## monoclinic Br2 Cl1 I3 Rb2 Zr1 in Cm, +3% axial strain in the [001] direction
HSE06 results
atomic volume: 41.4 A^3/atom

## orthorhombic Mg1 O3 Pt1 in Cmcm
PET-OMat-S+D3(BJ) (machine-learned potential) results
atomic volume: 10.2 A^3/atom

## orthorhombic Ca1 O2 Zn1 in Cmcm
MACE-MPA-0 (machine-learned potential) results
atomic volume: 12.9 A^3/atom

## triclinic Br3 Cl3 Cs1 Ge1 Sc1 in P1
PET-MAD-S 1.6 (machine-learned potential) results
bulk modulus B0: 15 GPa

## tetragonal N4 Nb1 Ti2 Zr1 in P4/mmm
SevenNet-0 (machine-learned potential) results
GH: 114.8 GPa
Hill-averaged Young's modulus: 304.1 GPa
elastic stiffness constant C11: 452.0 GPa
elastic stiffness constant C12: 309.7 GPa
elastic stiffness constant C13: 127.8 GPa
elastic stiffness constant C33: 559.9 GPa

## monoclinic Co3 Cs2 K1 Se6 in C2/m, ε_biax = +2.4% in the (100) plane
HSE06 results
frequency of the lowest Γ-point optical mode (negative values denote imaginary frequencies): 41.74 1/cm

## AuInS2 in I-42d, on the lattice of AgInS2
r2SCAN results
frequency of the lowest Γ-point optical mode (negative values denote imaginary frequencies): -47.68 1/cm

## rhombohedral Cr1 Hf2 N1 in R-3m
PET-OMat-S (machine-learned potential) results
bulk modulus B0: 120 GPa

## hexagonal Ge1 Ti1 Zr1 in P-62m
optB88-vdW results
ΔEf: -0.73 eV/atom

## 1T-TaSe2, +0.8% axial strain in the [11-20] direction
r2SCAN+D3(BJ) results
frequency of the lowest Γ-point optical mode (negative values denote imaginary frequencies): 152.6 1/cm

## monoclinic Cl2 F2 V1 in P2/c
rVV10 results
remark: doubtful: two programs disagree under rVV10
density of states within about 0.2 eV of the Fermi energy: 0.671 states/eV per atom

## tetragonal Au1 O2 Sr1 in P4/mmm
PET-OMAD-S (machine-learned potential) results
bulk modulus B0: 102 GPa

## trigonal Al8 As3 P4 Sb1 in P3m1
SevenNet-0 (machine-learned potential) results
frequency of the lowest Γ-point optical mode (negative values denote imaginary frequencies): 33.03 1/cm

## RhAl in P4/mmm
PBEsol results
bulk modulus B0: 213 GPa

## orthorhombic Ge2 Mn1 Ni1 Y1 in F222
BEEF-vdW results
density of states within about 0.4 eV of the Fermi energy: 0.656 states/eV per atom
spin polarization ratio near the Fermi energy: -7.96 %
largest local spin magnetic moment μ_spin: 3.162 μ_B

## CoMn in Pm-3m
r2SCAN-L results
atomic volume: 11.5 A^3/atom